Simulation summary

When an O atom (bonded to 1 In and 3 Zn; 3.53 Å from the defect) at an O vacancy holding one H (charge -1; as H on metal; the missing O was bonded to 3 In and 1 Zn; nearest metals Zn at 1.6 Å, In at 2.0 Å, In at 2.3 Å, In at 2.5 Å and Ga at 3.6 Å) in am-InGaZnO4 is calculated with LAK on r2SCAN geometries (remark: such values missed their lab check; a learned potential made the glass; metals trap two of the electrons, and in HSE06 such forms are almost never as stable as charge +1), the electric quadrupole coupling constant C_Q of the O-17 nucleus is 2.79 MHz. When an O atom (bonded to 2 In, 1 Ga and 1 Zn; to 1 In, 1 Ga and 1 Zn without the defect; 3.88 Å from the defect) at interstitial H (charge -1; as H on metal; nearest metals In at 1.8 Å, Ga at 2.4 Å, In at 2.6 Å, In at 3.2 Å and Zn at 3.4 Å) in amorphous In-Ga-Zn oxide (In:Ga:Zn = 2:1:1) is calculated with DFT (r2SCAN) (remark: such values missed their lab check; a learned potential made the glass; usually not the lowest form at this charge; includes a lasting rearrangement of the glass), the electric quadrupole coupling constant C_Q of the O-17 nucleus is 1.75 MHz and the quadrupolar asymmetry parameter ηQ is 0.71. We ran LAK on r2SCAN geometries on an O atom (bonded to 1 In, 1 Ga and 1 Zn; 2.64 Å from the defect) at interstitial H (charge -1; as a hydroxyl; nearest metals Ga at 2.2 Å, Zn at 2.2 Å, Ga at 2.5 Å, Zn at 2.6 Å and In at 3.1 Å) in amorphous In-Ga-Zn oxide (In:Ga:Zn = 4:2:3) (remark: such values missed their lab check; a learned potential made the glass; metals trap two of the electrons, and in HSE06 such forms are almost never as stable as charge +1; includes a lasting rearrangement of the glass) and found that its electric quadrupole coupling constant C_Q of the O-17 nucleus is 4.12 MHz. We ran r2SCAN with semicore states on an O atom (bonded to 4 In at 2.08 to 2.27 Å) in am-In2O3 (defect-free, melt-quenched sample 4) (remark: such values missed their lab check; a learned potential made the glass) and found that its electric quadrupole coupling constant C_Q of the O-17 nucleus is -2.88 MHz. When an O atom (bonded to 1 In, 1 Ga and 2 Zn; 2.94 Å from the defect) at interstitial H (charge -1; as H on metal; nearest metals In at 1.8 Å, Ga at 2.4 Å, Zn at 2.6 Å, Zn at 2.7 Å and Ga at 3.3 Å) in amorphous multicomponent oxide with In, Ga and Zn cations in a mole ratio of 1:1:4 is calculated with DFT (r2SCAN) (remark: such values missed their lab check; a learned potential made the glass; usually not the lowest form at this charge; the sign means little, as η is near 1), the electric quadrupole coupling constant C_Q of the O-17 nucleus is 2.82 MHz and the quadrupolar asymmetry parameter ηQ is 0.95. When an O atom (bonded to 2 In, 1 Ga and 1 Zn; 3.06 Å from the defect) at an O vacancy (charge +2; the missing O was bonded to 1 In, 1 Ga and 2 Zn; nearest metals Zn at 2.1 Å, Zn at 2.2 Å, In at 2.4 Å, Ga at 2.5 Å and In at 3.0 Å) in amorphous multicomponent oxide with In, Ga and Zn cations in a mole ratio of 2:1:3 is calculated with HSE06 on r2SCAN geometries (remark: such values missed their lab check; a learned potential made the glass), the electric quadrupole coupling constant C_Q of the O-17 nucleus is 3.39 MHz. When an O atom (bonded to 2 In and 1 Ga; 3.25 Å from the defect) at interstitial H (charge +1; as a hydroxyl; nearest metals Ga at 2.3 Å, Ga at 2.4 Å, Ga at 2.6 Å, Zn at 2.7 Å and In at 2.7 Å) in amorphous multicomponent oxide with In, Ga and Zn cations in a mole ratio of 2:2:1 is calculated with DFT (r2SCAN) (remark: such values missed their lab check; a learned potential made the glass), the electric quadrupole coupling constant C_Q of the O-17 nucleus is 4.29 MHz and the quadrupolar asymmetry parameter ηQ is 0.30. We ran LAK on r2SCAN geometries on an O atom (bonded to 2 In and 1 Zn; 3.20 Å from the defect) at an O vacancy (charge +2; the missing O was bonded to 4 In; nearest metals In at 2.2 Å, In at 2.4 Å, In at 2.4 Å, In at 2.4 Å and Zn at 3.6 Å) in amorphous multicomponent oxide with In, Ga and Zn cations in a mole ratio of 5:1:3 (remark: such values missed their lab check; a learned potential made the glass) and found that its electric quadrupole coupling constant C_Q of the O-17 nucleus is 3.84 MHz. When an O atom (bonded to 3 Ga; 2.81 Å from the defect) (the lower in coupling of 2 such) at interstitial H (charge -1; as H on metal; nearest metals Ga at 1.6 Å, Ga at 2.2 Å, Ga at 2.5 Å, Ga at 2.6 Å and Ga at 3.2 Å) in amorphous Ga2O3 is calculated with HSE06 on r2SCAN geometries (remark: such values missed their lab check; a learned potential made the glass; usually not the lowest form at this charge; includes a lasting rearrangement of the glass), the electric quadrupole coupling constant C_Q of the O-17 nucleus is 5.70 MHz. When an O atom (bonded to 3 In at 2.19 to 2.25 Å) in amorphous multicomponent oxide with In, Ga and Zn cations in a mole ratio of 10:1:1 (defect-free, melt-quenched sample 4) is calculated with HSE06 on r2SCAN geometries (remark: such values missed their lab check; a learned potential made the glass), the electric quadrupole coupling constant C_Q of the O-17 nucleus is 4.88 MHz. When an O atom (bonded to 3 In and 1 Ga at 1.91 to 2.20 Å) in In-Ga-O in the amorphous phase (In:Ga at. ratio 3:1) (defect-free, melt-quenched sample 3) is calculated with LAK on r2SCAN geometries (remark: such values missed their lab check; a learned potential made the glass; the sign means little, as η is near 1), the electric quadrupole coupling constant C_Q of the O-17 nucleus is 2.26 MHz. We ran LAK on r2SCAN geometries on an O atom (bonded to 1 Ga and 3 Zn; 3.19 Å from the defect) at an O vacancy holding one H (charge -1; as H on metal; the missing O was bonded to 2 Ga and 1 Zn; nearest metals Zn at 1.6 Å, Ga at 1.8 Å, Zn at 3.0 Å, Ga at 3.2 Å and Zn at 3.3 Å) in Ga-Zn-O in the amorphous phase (Ga:Zn at. ratio 1:2) (remark: such values missed their lab check; a learned potential made the glass; metals trap two of the electrons, and in HSE06 such forms are almost never as stable as charge +1) and found that its electric quadrupole coupling constant C_Q of the O-17 nucleus is 2.99 MHz. When an O atom (bonded to 2 In and 1 Zn; 3.47 Å from the defect) at interstitial H (charge -1; as H on metal; nearest metals Zn at 1.5 Å, In at 2.0 Å, In at 3.3 Å, Zn at 3.6 Å and In at 3.7 Å) in amorphous multicomponent oxide with In, Ga and Zn cations in a mole ratio of 1:1:2 is calculated with HSE06 on r2SCAN geometries (remark: such values missed their lab check; a learned potential made the glass; usually not the lowest form at this charge; includes a lasting rearrangement of the glass), the electric quadrupole coupling constant C_Q of the O-17 nucleus is 4.20 MHz. We ran DFT (r2SCAN) on an O atom (bonded to 3 In; 2.51 Å from the defect) at interstitial H (charge +1; as a hydroxyl; nearest metals In at 2.6 Å, In at 2.7 Å, Zn at 2.9 Å, In at 2.9 Å and In at 3.1 Å) in amorphous multicomponent oxide with In, Ga and Zn cations in a mole ratio of 3:1:1 (remark: such values missed their lab check; a learned potential made the glass) and found that its electric quadrupole coupling constant C_Q of the O-17 nucleus is 4.68 MHz and its quadrupolar asymmetry parameter ηQ is 0.20. When an O atom (bonded to 4 In at 2.10 to 2.50 Å) in In-Zn-O in the amorphous phase (In:Zn at. ratio 5:1) (defect-free, melt-quenched sample 1) is calculated with LAK on r2SCAN geometries (remark: such values missed their lab check; a learned potential made the glass), the electric quadrupole coupling constant C_Q of the O-17 nucleus is 2.74 MHz. When an O atom (bonded to 4 In at 2.11 to 2.31 Å) in amorphous multicomponent oxide with In, Ga and Zn cations in a mole ratio of 4:1:1 (defect-free, melt-quenched sample 2) is calculated with r2SCAN with semicore states (remark: such values missed their lab check; a learned potential made the glass), the electric quadrupole coupling constant C_Q of the O-17 nucleus is -2.28 MHz. We ran DFT (r2SCAN) on an O atom (bonded to 3 Ga; 3.32 Å from the defect) at interstitial H (charge +1; as a hydroxyl; nearest metals Ga at 2.4 Å, Ga at 2.5 Å, In at 2.5 Å, Ga at 2.8 Å and Ga at 2.9 Å) in amorphous In-Ga oxide (In:Ga = 1:5) (remark: such values missed their lab check; a learned potential made the glass) and found that its electric quadrupole coupling constant C_Q of the O-17 nucleus is 3.97 MHz and its quadrupolar asymmetry parameter ηQ is 0.43. When an O atom (bonded to 1 Ga and 2 Zn; 3.26 Å from the defect) at an O vacancy holding one H (charge -1; as H on metal; the missing O was bonded to 1 Ga and 3 Zn; nearest metals Zn at 1.7 Å, Zn at 1.8 Å, Zn at 2.3 Å, Ga at 2.8 Å and In at 3.5 Å) in amorphous multicomponent oxide with In, Ga and Zn cations in a mole ratio of 1:2:1 is calculated with HSE06 on r2SCAN geometries (remark: such values missed their lab check; a learned potential made the glass; metals trap two of the electrons, and in HSE06 such forms are almost never as stable as charge +1), the electric quadrupole coupling constant C_Q of the O-17 nucleus is 3.93 MHz. We ran LAK on r2SCAN geometries on an O atom (bonded to 2 Ga and 1 Zn at 1.83 to 1.89 Å) in amorphous multicomponent oxide with In, Ga and Zn cations in a mole ratio of 1:3:2 (defect-free, melt-quenched sample 4) (remark: such values missed their lab check; a learned potential made the glass) and found that its electric quadrupole coupling constant C_Q of the O-17 nucleus is 4.68 MHz. We ran r2SCAN with semicore states on an O atom (bonded to 3 In and 1 Zn at 2.01 to 2.38 Å) in In-Zn-O in the amorphous phase (In:Zn at. ratio 1:1) (defect-free, melt-quenched sample 2) (remark: such values missed their lab check; a learned potential made the glass) and found that its electric quadrupole coupling constant C_Q of the O-17 nucleus is -3.92 MHz.